DFT results

We ran r2SCAN+rVV10 on Ge₂SiS₆ [C2/c] and found that its bulk modulus is 24 GPa.
When AlSiCN [Pmn21] is calculated with r2SCAN+rVV10, the bulk modulus is 220 GPa.
When Hf₃ZnN [Cmcm] is calculated with r2SCAN+rVV10, the bulk modulus is 166 GPa.
When MgB₇ [Imma] is calculated with r2SCAN, the bulk modulus is 190 GPa.
When Na₂AgSb [Cmcm] is calculated with r2SCAN, the bulk modulus is 27 GPa.
We ran r2SCAN+U on EuGdCuO₄ [I4mm] and found that its bulk modulus is 151 GPa.
When Au2SbS2 [C2/m] is calculated with r2SCAN, the bulk modulus is 24 GPa.
We ran r2SCAN+rVV10 on Zn₂BeO₃ [Imm2] and found that its bulk modulus is 171 GPa.